Simulation summary

A neutral Al vacancy (site 2 of 5) in Ti4PtAl7 (Pmmm) (24-atom cell, from the pure elements) was studied in PET-OMAD-S (machine-learned potential), where its E_f equals 2.1 eV.

Within PBE, a (112̄0) slab of Mg₄GaBi (R3̄m) (9.3 Å thick film) (remark: doubtful: it includes the strain energy of another functional's geometry) is found to have a surface energy per unit area of 0.6 J m⁻².

Within PBEsol, a S atom occupying a Cl lattice site (S_Cl) (site 2 of 2) in Mg₄AsCl₅ (P31m) (1/15 substitution) is found to have a lattice parameter a of 7.470 Å, a lattice constant c of 5.187 Å, a mean distance between the dopant and its 3 nearest neighbours of 2.392 Å and a change in average atomic volume of 0.716 %.

A P atom occupying a N lattice site (P_N) (site 3 of 4) in Hf₈N₅ (P4̄m2) (1/10 substitution) was studied in rev-vdW-DF2, where its electronic DOS in a window of about ±0.4 eV centered on the Fermi energy equals 0.464 states/eV per atom.

Zn₂GaIn₃O₈ (R3̄m) was studied in MACE-MPA-0+D3(BJ) (machine-learned potential), where its K_0 equals 148 GPa.

A Mg atom occupying a Si lattice site (Mg_Si) (site 1 of 8) in Ge₂Si₄C (Cm) (1/16 substitution) was studied in r2SCAN, where its electronic DOS in a window of about ±0.4 eV centered on the Fermi energy equals 0.115 states/eV per atom.

CsKCd2Cl6 (Fm-3m) was studied in TPSS (remark: doubtful: it includes the strain energy of another functional's geometry), where its mixing enthalpy with respect to Pm3̄m CsCdCl₃ and Pm3̄m KCdCl₃ equals 0.791 meV atom⁻¹.

Within SCAN, a (001) slab of rock-salt TiN (10.6 Å thick film) (remark: doubtful: it includes the strain energy of another functional's geometry) is found to have a surface energy per unit area of 1.5 J m⁻².

NaCl-type LaO was studied in PBEsol, where its electronic DOS in a window of about ±0.4 eV centered on the Fermi energy equals 0.445 states/eV per atom.

Within HSE03, Cd₂Hg₂Se₃Te (Pm) (remark: doubtful: the step to a band edge, which was taken from another method's bands, may not hold here) is found to have a theoretical largest gap near E_F of 0.230 eV and a theoretical energy gap between occupied and unoccupied states of 0.230 eV.

A (112̄0) slab of RhCu (P6̄m2) (6.7 Å thick film) was studied in PBE, where its electronic DOS in a window of about ±0.2 eV centered on the Fermi energy equals 1.487 states/eV per atom.

Au₂InGa₂ (P6₃/mmc) was studied in PET-OMAD-S (machine-learned potential), where its volume per atom equals 20 A^3/atom.

Within HSE06, a neutral Al vacancy (site 2 of 2) in ScAl2InO6 (R3) (40-atom cell) is found to have a theoretical largest gap near E_F of 3.112 eV, a theoretical energy gap between occupied and unoccupied states of 1.103 eV, a total spin moment per cell of 3 Bohr magnetons and a highest spin moment of any atom of 0.567 Bohr magnetons.

Within PBE+D3, Lu₂InAl₂As (Amm2) is found to have a theoretical energy gap of 0.0 eV.

A (001) slab of NaAsF₆ (Fm3̄m) (8.1 Å thick film) was studied in PBEsol, where its surface energy per unit area equals 0.1 J m⁻².

Within HSE06+D3(BJ)-ATM, neutral Zn on the Ge site (Zn_Ge) (site 2 of 2) in MgZnGe₄O₁₀ (Amm2) (48 atoms/cell) is found to have a theoretical largest gap near E_F of 2.851 eV, a theoretical energy gap between occupied and unoccupied states of 0.249 eV, a total spin moment per cell of 2 Bohr magnetons and a highest spin moment of any atom of 0.388 Bohr magnetons.